Calculated properties

Calculations on a Cl atom (bonded to Al) of intact adsorbed AlCl3 on clean m-HfO2(001) (surface coverage 0.95 nm⁻²) with PBEsol ΔSCF on r2SCAN+rVV10 geometries (remark: not checked against measurements; the surface is metastable, as it has a lower form; at best metastable, as a reacted form is lower) yield a Cl 2p3/2 XPS chemical shift referenced to the Cl atom bonded to Al in the free AlCl3 molecule of -2.86 eV.
Calculations on the vacancy–Sn complex (VO–SnIn) in c-indium sesquioxide (In site with O coordination number 6 and average bond distance 2.19 Å, supercell moment 0 μB for charge +3, 1 μB for charge +2) with HISS (remark: one charge is never the lowest (negative U); the pair isn't bound at some charges) yield a mass-weighted structural difference ΔQ = (Σ mi ΔR_i²)^½ between charge states +3 and +2 of 2.59 amu^½ Å and a largest single-atom relaxation between charge states +3 and +2 of 0.18 Å.
With LAK on r2SCAN geometries, we obtain for Zn2SnO4 (P4122), with 6.25% of Zn replaced by Zr (1.5 × 10^21 cm^-3) (r2SCAN cell dimensions of the dopant-free crystal, periodic neutral dopants on 6-coordinate sites with O ligands, local point group 2, spin-orbit effects excluded) (remark: not checked against measurements; another form is close in energy, and other methods may prefer it) an EF relative to the CB edge of 1.798 eV.
Calculations on Ca on Zr's site next to Ti on Zr's site in monoclinic ZrO2 (P21/c) (charge -1, spin 1/2, about C1 symmetry, nucleus: Zr with 7 O at 2.05 to 2.22 Å, 2.2 Å from the atom with the most spin) with HSE06 (remark: this charge is never the stable one) yield a quadrupolar coupling constant of ⁹¹Zr of -22.9 MHz, a η of 0.56, a local spin population from Voronoi analysis of -0.006 electrons, a PAW-sphere s spin population of the atom of -0.001 electrons, a local p-channel spin population (PAW-sphere projection) of -0.001 electrons and an integrated d spin density inside the atomic PAW sphere of -0.004 electrons.